Calculated properties

| crystal | space group | case | theory | result | experiment |
|---|---|---|---|---|---|
| Pd5GeP | P4/mmm | - | DFT-PBEsol | electronic density of states near the Fermi level (within about 0.2 eV) 0.431 states/eV per atom; polycrystalline shear modulus in the Voigt-Reuss-Hill approximation 55.69 GPa; Hill Young's modulus E_H 152.2 GPa; second-order elastic constant C11 252.9 GPa; second-order elastic constant C12 188.7 GPa; second-order elastic constant C13 140.9 GPa | - |
| ruthenium diboride | Pmmn, #59 | - | vdW-DF-cx | electronic density of states near the Fermi level (within about 0.2 eV) 0.218 states/eV per atom | - |
| La2AgPb | Fm-3m | - | SG4 | electronic density of states near the Fermi level (within about 0.2 eV) 1.032 states/eV per atom; ⟨v_F⟩ 2.322 10⁵ m/s; polycrystalline shear modulus in the Voigt-Reuss-Hill approximation 14.92 GPa; Hill Young's modulus E_H 41.09 GPa; second-order elastic constant C11 65.76 GPa; second-order elastic constant C12 51.00 GPa | - |
| SrCaPd₂Cd₄Si₂ | C2, #5 | - | optB88-vdW | electronic density of states near the Fermi level (within about 0.2 eV) 0.497 states/eV per atom | - |
| Sc₅Sn₄ | C2/m, #12 | - | DFT-PBEsol | electronic density of states near the Fermi level (within about 0.2 eV) 0.728 states/eV per atom; polycrystalline shear modulus in the Voigt-Reuss-Hill approximation 40.50 GPa; Hill Young's modulus E_H 103.0 GPa; Hill-averaged Poisson ratio 0.271; longitudinal acoustic velocity (polycrystalline average) 4.707 km/s; speed of sound (shear waves, polycrystal) 2.638 km/s | - |
| Hf4RuN4 | I4/m | - | BLYP | electronic density of states near the Fermi level (within about 0.2 eV) 0.463 states/eV per atom | - |
| CoRuAs | F-43m | - | DFT-PBEsol | electronic density of states near the Fermi level (within about 0.2 eV) 1.342 states/eV per atom; ⟨v_F⟩ 3.416 10⁵ m/s; spin polarization near E_F -27.03 %; polycrystalline shear modulus in the Voigt-Reuss-Hill approximation 50.24 GPa; Hill Young's modulus E_H 139.8 GPa; second-order elastic constant C11 319.8 GPa | - |
| Ag₂F₃ | P4/mmm, #123 | - | SCAN | electronic density of states near the Fermi level (within about 0.2 eV) 0.401 states/eV per atom | - |
| MnGe2 | I4/mmm | - | HISS | electronic density of states near the Fermi level (within about 0.2 eV) 0.405 states/eV per atom; spin polarization near E_F -23.22 %; largest atomic spin magnetic moment 4.328 μ_B | - |
| TiSTe | P3m1, #156 | - | rev-vdW-DF2 | electronic density of states near the Fermi level (within about 0.2 eV) 0.463 states/eV per atom | - |
| RuNiPtGa | F-43m, #216 | at the lattice parameters of RuNiPtAl | optB88-vdW+SOC | electronic density of states near the Fermi level (within about 0.2 eV) 1.414 states/eV per atom; largest atomic spin magnetic moment 0.001 μ_B | - |
| AgCuAl₄ | C2/m, #12 | - | hybrid DFT (HSE06) | electronic density of states near the Fermi level (within about 0.2 eV) 0.304 states/eV per atom | - |
| Mn₃Pt₇ | C2/m, #12 | - | DFT-PBEsol | electronic density of states near the Fermi level (within about 0.2 eV) 0.862 states/eV per atom; spin polarization near E_F 35.80 %; largest atomic spin magnetic moment 3.704 μ_B | - |
| Hf4Ru3Zn | P4/mmm | - | OFR2 | electronic density of states near the Fermi level (within about 0.2 eV) 0.252 states/eV per atom | - |
| V₃Re₂Al | P4/mmm, #123 | at the lattice parameters of V₃Ta₂Al | SOGGA | electronic density of states near the Fermi level (within about 0.2 eV) 1.011 states/eV per atom; spin polarization near E_F 19.38 %; largest atomic spin magnetic moment 0.369 μ_B | - |
| dicalcium cuprate | Immm, #71 | under 10 GPa | hybrid DFT (HSE06) | electronic density of states near the Fermi level (within about 0.2 eV) 0.084 states/eV per atom | - |
| Ni₂Cu₃ | Immm, #71 | biaxial ε_∥ = -1%, (100) plane | hybrid DFT (HSE06) | electronic density of states near the Fermi level (within about 0.2 eV) 0.276 states/eV per atom; largest atomic spin magnetic moment 0.900 μ_B | - |
| Ba₅AuZn₄ | P4/mmm, #123 | uniaxially strained by +0.75% along [100] | DFT-PBEsol | electronic density of states near the Fermi level (within about 0.2 eV) 0.856 states/eV per atom; ΔE vs. the undeformed cell 0.234 meV atom⁻¹; uniaxial stress (tension positive) 0.245 GPa | - |
| NbPt₆Ga | P4/mmm, #123 | - | mBEEF | electronic density of states near the Fermi level (within about 0.2 eV) 0.306 states/eV per atom | - |
| Ni5PbGe | P4/mmm | - | HSEsol | electronic density of states near the Fermi level (within about 0.2 eV) 0.142 states/eV per atom; polycrystalline shear modulus in the Voigt-Reuss-Hill approximation 73.46 GPa; Hill Young's modulus E_H 194.3 GPa; second-order elastic constant C11 261.0 GPa; second-order elastic constant C12 146.1 GPa; second-order elastic constant C13 141.7 GPa | - |
| Fe₃Co₃Cu₄ | P3m1, #156 | - | vdW-DF2 | electronic density of states near the Fermi level (within about 0.2 eV) 0.873 states/eV per atom; spin polarization near E_F -38.05 %; largest atomic spin magnetic moment 2.209 μ_B | - |
| Ru₃Al₂Si | Cmmm, #65 | - | DFT-PBEsol | electronic density of states near the Fermi level (within about 0.2 eV) 0.589 states/eV per atom | - |
| HfTa2VC3 | R3m | -1% biaxial strain in the (0001) plane | BEEF-vdW | electronic density of states near the Fermi level (within about 0.2 eV) 0.734 states/eV per atom; ΔE vs. the undeformed cell 3.294 meV atom⁻¹; avg. in-plane stress (+ = tension) -4.475 GPa | - |
| Ru₂Cu₇ | Immm, #71 | - | DFT (r2SCAN) | electronic density of states near the Fermi level (within about 0.2 eV) 0.387 states/eV per atom; polycrystalline shear modulus in the Voigt-Reuss-Hill approximation 75.91 GPa; Hill Young's modulus E_H 200.9 GPa; Hill-averaged Poisson ratio 0.323; longitudinal acoustic velocity (polycrystalline average) 5.423 km/s; speed of sound (shear waves, polycrystal) 2.773 km/s | - |
| CoAg₂AuIn₂ | P-4m2, #115 | at the lattice parameters of CoPd₂AuIn₂ | DFT-PBEsol | electronic density of states near the Fermi level (within about 0.2 eV) 0.428 states/eV per atom | - |
| zirconium disilicide | Cmcm, #63 | biaxial ε_∥ = +1%, (010) plane | vdW-DF-cx | electronic density of states near the Fermi level (within about 0.2 eV) 0.249 states/eV per atom | - |
| Ti₆In₂N | P-3m1, #164 | - | r²SCAN+SOC | electronic density of states near the Fermi level (within about 0.2 eV) 1.079 states/eV per atom | - |
| CoPt₃ | Pm-3m, #221 | uniaxially strained by +1% along [001] | DFT (r2SCAN) | electronic density of states near the Fermi level (within about 0.2 eV) 0.804 states/eV per atom; ⟨v_F⟩ 4.199 10⁵ m/s; spin polarization near E_F -16.77 %; largest atomic spin magnetic moment 2.208 μ_B | unstrained CoPt3 (L1_2 ordered, Pm-3m): ordered moment = 1.64 μB (for Co, bulk, chemically ordered, polarized neutron scattering) |
| Cu₄N | Pm-3m, #221 | at the lattice parameters of Co₄N | revTPSS | electronic density of states near the Fermi level (within about 0.2 eV) 0.297 states/eV per atom | - |
| CdGeSe | P3m1, #156 | - | DFT (LDA) | electronic density of states near the Fermi level (within about 0.2 eV) 0.336 states/eV per atom; ⟨v_F⟩ 7.433 10⁵ m/s; polycrystalline shear modulus in the Voigt-Reuss-Hill approximation 26.08 GPa; Hill Young's modulus E_H 68.37 GPa; second-order elastic constant C11 96.04 GPa; second-order elastic constant C12 27.63 GPa | - |
| CrAu3 | Pm-3m | +2% biaxial strain in the (001) plane | DFT (r2SCAN) | electronic density of states near the Fermi level (within about 0.2 eV) 0.333 states/eV per atom; ⟨v_F⟩ 6.742 10⁵ m/s; spin polarization near E_F -13.98 %; largest atomic spin magnetic moment 4.072 μ_B; μ_orb of the most magnetic element -0.025 μ_B; avg. in-plane stress (+ = tension) 1.761 GPa | - |
| TiIrRhGa | I-4m2, #119 | - | DFT-PBEsol | electronic density of states near the Fermi level (within about 0.2 eV) 0.267 states/eV per atom; ⟨v_F⟩ 6.727 10⁵ m/s | - |